Calculated properties

compound	symmetry	method	remark	result
C2H6ClN3OS	P21/c, #14	r2SCAN+rVV10	-	distance to the next valence band 0.00 eV
MgPd5As	P4/mmm	r²SCAN	-	states at the Fermi level per eV per atom of its element (Pd 4d) 0.16; states at the Fermi level per eV per atom of its element (As 4s) 0.052; states at the Fermi level per eV per atom of its element (As 4p) 0.35
Zr4NbZn5	P4/mmm, #123	r²SCAN	elastically unstable	elastic constant (C11) 128 GPa; elastic constant (C12) 133 GPa; elastic constant (C13) 101 GPa; elastic constant (C33) 156 GPa; elastic constant (C44) 73.4 GPa; elastic constant (C66) 92.4 GPa
K3NaHf2S6	C2/m, #12	HSE	-	calculated band gap 3.2 eV
CuTe2Se2	C2/c, #15	r2SCAN+rVV10	-	states at the Fermi level per eV per atom of its element (Cu 3d) 0.24; states at the Fermi level per eV per atom of its element (Te 5s) 0.032; states at the Fermi level per eV per atom of its element (Te 5p) 0.36; states at the Fermi level per eV per atom of its element (Se 4p) 0.40
CsC2N5	C2/c, #15	r²SCAN	-	nearest neighbours (C–N) 1.16 Å; nearest neighbours (N–N) 1.32 Å; nearest neighbours (Cs–N) 3.24 Å
Ta3GaC	Cmcm	r²SCAN	-	electrons per atom (filled shells, Ta 5d) 3.9; band centre from the Fermi level (filled shells, Ta 5d) -2.99 eV; electrons per atom (filled shells, Ga 4s) 1.1; band centre from the Fermi level (filled shells, Ga 4s) -7.64 eV; electrons per atom (filled shells, Ga 4p) 2.5; band centre from the Fermi level (filled shells, Ga 4p) -3.35 eV
CuNiP2O7	C2	r2SCAN+U	-	net moment 0.0 μB per atom